transition-state theory on r2SCAN+rVV10 run on a-SiO2 slab with 4.1 surface OH per nm², reaction Ru(tmm)(CO)3 → Ru(tmm)(CO)2* + CO (Ru(tmm)(CO)3 = tricarbonyl(trimethylenemethane)ruthenium) at a full inhibitor layer of butylphosphonic acid (bound by BuPO3H2 + OH* → PC4H10O3* + H2O; 3.4 per nm²), 10 Pa gas pressure, 1.45 nm² cell (remark: not checked against measurements; from a constrained structure, not a true saddle; one patch of a glass that a learned potential made; the final products' energy is unknown; the slab has a lower form; with estimated vibrations) finished: log₁₀ of the net reaction rate per surface site (s⁻¹) at 150 °C, side reactions ignored = -38.0, log₁₀ of the net reaction rate per surface site (s⁻¹) at 250 °C, side reactions ignored = -31.1, log₁₀ of the net reaction rate per surface site (s⁻¹) at 350 °C, side reactions ignored = -26.4